Calculated properties

| formula | space group | case | method | remark | ΔE_sub [eV] |
|---|---|---|---|---|---|
| δ′-niobium mononitride | - | Zn_Nb, 1 in 18 | r²SCAN | - | 3.4 |
| Ir5Sn7 | I4mm | Ru substituting for Ir (9-fold site), 1 in 15 | HSE06 | - | 0.4 |
| η-CCr₃Nb₃ | - | Ta_Nb, 1 in 12 | PET-OMat-S (machine-learned potential) | - | -0.2 |
| C15 NbCr2 | Fd-3m | Pb substituting for Cr, 1 in 16 | rVV10 | doubtful: it includes the strain energy of another functional's geometry | 2.3 |